Computed values

LAK on r2SCAN geometries run on amorphous InGaZnO4, Zn atom (neighbours O at 1.97, 1.99, 2.02, 2.23 and 2.33 Å; nearest metal Zn at 2.78 Å; 3.89 Å from the defect) at interstitial H (charge +1; as a hydroxyl; nearest metals Ga at 2.3 Å, Ga at 2.4 Å, Zn at 2.6 Å, Zn at 2.6 Å and Ga at 2.9 Å) (remark: such values missed their lab check; a learned potential made the glass) finished: ⁶⁷Zn quadrupole coupling constant (C_Q) = 18.2 MHz, electric field gradient asymmetry parameter = 0.04